DFT results

Task: estimate the PBEsol+SOC result for Fe₅Co (112̄0) in P3̄m1, No. 164 (4.0 Å thick).
Answer: net spin moment 2.49 μB/atom

Q: What does PBEsol+DMFT give for substitutional vanadium on the bismuth site in Bi₂Si₃O₉ in P6₃/m, No. 176 (1/4 substitution)?
A: The largest persistent d-electron local moment in the paramagnet is 1.964 Bohr magnetons and the largest equal-time local magnetic moment of any d shell is 2.135 Bohr magnetons.

Task: estimate the r²SCAN result for Ti₅Nb (1 1 0) in Amm2, No. 38 (7.8 Å thick).
Answer: mean NN distance 2.666 Å, slab thickness between the outermost nuclei 6.490 Å and minimum interatomic distance 2.567 Å

Task: estimate the r2SCAN+SOC result for a neutral zirconium vacancy (V_Zr) (next to 4 Au, 4 In and 4 Zr) in Zr₃Au₂In in P4/mmm, No. 123 (supercell of 24 atoms).
Answer: DOS near EF (about ±0.4 eV) 0.898 states/eV per atom

Task: estimate the HSE result for a neutral Te interstitial in Ag2Te3Mo3O16 in C2 (24-atom cell) (remark: doubtful).
Answer: calculated largest gap near EF 1.036 eV
Measurements on undoped Ag2Te3Mo3O16 (C2) find a band gap of 2.85 eV.

Q: What does r2SCAN+rVV10 give for PtTeCl₂ in P1̄, No. 2 (remark: doubtful)?
A: The hole conductivity effective mass (directional harmonic mean) is 1.288 m0.

Q: What does r2SCAN+rVV10 give for substitutional magnesium on the arsenic site (Mg_As) in famatinite-type Cu₃AsSe₄ (1/4 substitution) (remark: doubtful: it includes the strain energy of another functional's geometry)?
A: The energy of substitution is -2.06 eV.

Q: What does SCAN+rVV10 give for a neutral tungsten vacancy (Vac_W) (site 2 of 2) in W₂VReS₈ in Pmm2, No. 25 (supercell of 24 atoms)?
A: The calculated HOMO-LUMO energy gap ΔEHL is 0.000 eV.